Calculated properties

Formula	Symmetry	System	Theory	Remark	Result
In on P's site near the interface of Al2O3 on In-terminated InP(001)	-	1.1 Å into the InP from interface 2, the lower cation-terminated (001) face of InP against Al2O3, at a site bonded to 4 In	hybrid DFT (HSE06)	one site in one model; shallow levels aren't counted; includes a wider rearrangement of the stack	energetically favoured charge state with EF at the top of the InP valence band 4 e; favored charge state under n-type-limit conditions, EF = EC of InP -1 e
β-Si3N4(10-10) with 4.5 NH2 and 4.5 NH per nm²	-	etch step (*N)3Si(NH2) + HF(g) + H2O(g) → (*N)3SiF + H2O(g) + NH3(g) (HF replacing NH2, with H2O as the proton's relay), 1.32 nm² cell	HSE06-D3(BJ)//r²SCAN+rVV10	not checked against measurements; a better way to the gas may need less	combined desorption energy of the two volatile products 1.05 eV
triniobium aluminide (Nb3Al)	Pm-3n	free-standing 1.76 nm thick (100) film, 13 atomic layers, both faces Al/Nb-terminated	PBEsol on rescaled r²SCAN geometries	functionals differ widely on its moments	maximum atomic magnetic moment 0.00 μ_B
one Sc atom on suspended single-layer 1T-PtSe2 with a closest-spaced pair of V_Se, one per face	-	-	rev-vdW-DF2 on r²SCAN+rVV10 geometries	not checked against measurements; may not be converged; a trap on the path costs more to leave; leaving the opening costs more	Eb for penetration through the sheet, from the landing site 0.26 eV
a 4-atom Bi cluster on bare RuAl(110)	-	lowest form found, unreacted with the surface	RPBE	the same calculation in r2SCAN+rVV10 missed its lab check	Eb/n relative to isolated adatoms (positive = attractive) 0.06 eV; E_(N−1) + E1 − EN (adsorbed clusters and isolated adatom) 0.17 eV; mean adsorption energy per atom relative to free atoms (positive = exothermic) 3.29 eV; E_2 + E_2 − EN (adsorbed clusters, N the total number of atoms) 0.16 eV
monoclinic zirconia	P21/c	complex formed by strontium on the zirconium site and niobium on the zirconium site (Sr_Zr–Nb_Zr), charge -2, spin 1/2, about C1 symmetry, nucleus: Zr with 7 O at 1.99 to 2.31 Å, 3.92 Å from the atom with the most spin	r²SCAN on HSE06 geometries	not checked against measurements	quadrupolar coupling constant of ⁹¹Zr -34.9 MHz
c-boron nitride	-	Zn substituting for B, charge 0, spin 1/2, about C3v symmetry, nucleus: N with 3 B at 1.53 Å and 1 Zn at 1.86 Å, with the most spin	PBEsol on HSE06 geometries	-	isotropic hyperfine parameter A_iso of ¹⁴N 7.43 MHz; dipolar hyperfine coupling T of ¹⁴N (A∥ = A_iso + 2T) 14.2 MHz; ¹⁴N nuclear quadrupole coupling constant 0.62 MHz; integrated spin magnetization in the atom's Voronoi volume 0.248 electrons
rutile titanium dioxide	-	osmium on the titanium site (Os_Ti), charge +2, spin 1, about C2h symmetry, nucleus: O with 1 Os at 1.95 Å and 2 Ti at 2.00 to 2.01 Å, 1.95 Å from the atom with the most spin, mean of 2 alike	r²SCAN on HSE06 geometries	in a test radical the isotropic part was over 25% off the all-electron value	a_iso(¹⁷O) -7.98 MHz; ¹⁷O dipolar hyperfine coupling T (A∥ = a_iso + 2T) 5.26 MHz
amorphous indium gallium oxide (1:5 In:Ga) with one O replaced by F	-	at an O site originally bonded to Ga at 1.82 Å, Ga at 1.85 Å, In at 2.13 Å	HISS	a learned potential made the glass; not checked against measurements; one site in one model	Fermi level, counted upwards from the conduction band minimum, at which the ion takes two electrons and parts into a neutral O vacancy and a distant ion (charge +1) -0.05 eV
gas-phase oxidative addition TaHCp2 + NH3 → TaH2(NH2)Cp2	-	-	transition-state theory with Eckart tunneling on PW6B95-D3(BJ)//ωB97X-D3(BJ)	the same calculation in ωB97M-V missed its lab check on rates; needs a change of spin, so may be far slower; another path, which needs no crossing of spins, may set the rate; may be far slower at low pressure; strong spin-orbit coupling is left out	log10 k (k in cm³ molecule⁻¹ s⁻¹, 100 °C, singlet path, high-pressure limit) -17.0; log10 k (k in cm³ molecule⁻¹ s⁻¹, 200 °C, singlet path, high-pressure limit) -16.4; log10 k (k in cm³ molecule⁻¹ s⁻¹, 300 °C, singlet path, high-pressure limit) -15.9; log10 k (k in cm³ molecule⁻¹ s⁻¹, 400 °C, singlet path, high-pressure limit) -15.6
aq. HO2⁻ oxidation of Si(GeH3)(OH)F-GeH3 (Si-Ge bond, cluster model for SiGe)	-	3 further explicit waters, etchant at 1 mol/L, an alternative to the lowest path found, multistep oxidation	LC-ωPBE-D3(BJ)/SMD//B3LYP-D4	this method missed its lab check; rough, as a constrained structure stands in for a saddle; ωB97M-V's barriers for Ge and SiGe are far above those from measured etch rates	Gibbs energy of activation at 25 °C taken as the largest increase from the reactants or any preceding minimum 44.2 kJ/mol
cobalt (Co)	P63/mmc	in tension along [2-1-13], other stresses relaxed	DFT-PBEsol	this method missed its lab check; in PBEsol an instability sets in before the peak	ideal tensile strength (ITS, first local maximum in true stress) 20.1 GPa; σ_ideal/E 0.062